Simulation summary

compound	space group	system	theory	¹¹B quadrupolar coupling constant CQ [MHz]	EFG asymmetry (Vxx − Vyy)/Vzz	spin-up minus spin-down electron count in the atom's Voronoi cell [electrons]	local s-channel spin population (PAW-sphere projection) [electrons]	PAW-sphere p spin population of the atom [electrons]
h-BN	P63/mmc	B on N's site next to B on N's site, at the measured lattice, charge +1, spin 1/2, about Cs symmetry, nucleus: B with 2 N at 1.44 to 1.45 Å and 1 B at 1.79 Å, 1.79 Å from the atom with the most spin, mean of 2 alike	HSE06	3.55	0.42	0.006	-0.002	-0.003